Crystal & Symmetry & System & Method & Remark & Result \\
\hline
Pb₃S₂Te(010) surface & C2/c & 19.5 Å film & DFT-HSE06 & - & calculated E_g 0.78 eV \\
CaAgGe₂ & Pnma & - & DFT-PBEsol & without LO-TO splitting & maximum zone-center phonon frequency (no LO-TO splitting) 241 cm^-1 \\
ZnMoF₆(112̄0) surface & R3̄ & 10.4 Å film & r²SCAN+rVV10 & - & largest single-site spin moment (m_max) 1.264 Bohr magnetons \\
B1 calcium polonide & - & - & GAM & - & Voigt–Reuss–Hill shear modulus 17.07 GPa; Hill Young's modulus E_H 42.54 GPa; single-crystal elastic constant C11 57.16 GPa; single-crystal elastic constant C12 13.27 GPa; single-crystal elastic constant C44 14.42 GPa; Voigt-Reuss-Hill Poisson ratio ν_VRH 0.246 \\
Ta₃Bi₂S₆ & P6₃/mcm & S(Bi)⁰, 44-atom cell, from the pure elements & DFT-HSE06 & doubtful: it includes the strain energy of another functional's geometry & E_form 0.94 eV \\
Sr2Au6Zn3 & R-3c & neutral Zn vacancy, 44-atom cell & DFT-HSE06 & - & average DOS within approximately ±0.4 eV of the Fermi level 0.303 states/eV per atom \\
Sn₃Ge₅Si₄ & Cm & C(Ge) (site 5 of 5), 1 in 15 & r²SCAN+SOC & doubtful & substitution energy E_sub 1.98 eV \\
Ta₄MoSSe₉ & R3m & - & r²SCAN+D3(BJ)-ATM+SOC & - & average DOS within approximately ±0.4 eV of the Fermi level 0.497 states/eV per atom \\